{"compound": "HfF4(100) surface", "system": "ligand transfer F* + TiCl4 → Cl* + TiFCl3, which hands Cl to a top Hf atom (originally bonded to 6 F; already with 1 Cl in place of as many F), 1.52 nm² cell", "method": "r2SCAN+rVV10", "remark": "this method missed its lab check on barriers; a lower path may exist; the barrier may be largely the molecule's release from another site", "activation barrier (from the adsorbed state) [eV]": 1.04, "transition-state energy (relative to the separated reactants) [eV]": 0.11, "reverse barrier (from the adsorbed products) [eV]": 0.47}